Crystal	Space group	Case	Theory	Result
Ga2Zn4Ba3	C2/m	-	r2SCAN+SOC	density of states N(E) averaged over approximately EF ± 0.4 eV 0.820 states/eV per atom
NiHf2C	Cmcm	(110)-oriented surface, 16.4 Å thick layer	DFT (PBEsol)	E_vac − EF 3.45 eV
Al6Cd4O12S	I-43m	-	DFT (PBEsol)	computed largest energy gap near the Fermi level 2.799 eV; computed energy gap between occupied and unoccupied states 2.799 eV
TlScGeCl6	-	(11-20) surface slab, approximately 10 Å thick, indexed in the ordered unit cell, with F on the outermost Cl sites	HSE06 hybrid DFT	computed lowest direct bandgap 4.251 eV